When Hf5TiTe6 (space group P-62m, no. 189) is calculated with PBEsol+DMFT, the maximum long-time d-shell magnetic moment in the paramagnetic phase is 0.101 μB, the max. d-shell μ_inst is 1.691 μB and the mass enhancement m*/m is 1.076.

We ran PET-MAD-S 1.6+D3(BJ) (machine-learned potential) on Ga6AlInSe4S4 (space group Cm) and found that its bulk modulus K is 35 GPa.

When V substituting for Ge in orthorhombic MgGeN2 (space group Pna21) (1 in 8) is calculated with DFT-LDA (remark: doubtful: it includes the strain energy of another functional's geometry), the substitution energy E_sub is -0.44 eV.

When a sheet of WMoS2Se2 (space group C2/m) (3 layers) is calculated with r2SCAN+D3(BJ) (remark: doubtful), the electron affinity (EA) is 3.72 eV.